Calculated properties

K3 O8 Sc3 Tc1 (R-3m, no. 166) by r²SCAN shifted to the HSE06 gap => E_onset (direct absorption, α = 1/μm) 3.68 eV, calculated blueshift of the absorption onset from the bandgap 0.32 eV, E_onset (direct absorption, α = 10/μm) 3.89 eV, direct-transition absorption coefficient α(589 nm) 0.00 per μm, ideal solar conversion efficiency of a 0.5 micron thick PV cell without phonon-assisted absorption 0.6 %